DFT results

Formula; Case; Theory; Remark; Overall reaction energy per removed atom [eV]
amorphous AlF3; reaction Al* + 3 F* + 3 CH4(g) → Al vacancy + Al(CH3)3(g) + 3 HF(g) at a top Al atom (originally bonded to 5 F), 1.39 nm² cell; RPBE//r²SCAN+rVV10; "r2SCAN+rVV10 missed its lab check on which materials etch; one site of one small amorphous model"; 8.03